Simulation summary

Compound  System  Theory  Remark  Thermochemical threshold energy at 0 K [eV]
gas-phase dissociative ionization e⁻ + MeC≡CMe → CH3CCCH2⁺ + H + 2 e⁻  parent molecule: 2-butyne  B2GP-PLYP-D3(BJ)//ωB97X-D3(BJ)  this method's mean absolute error is over its lab check's limit  11.59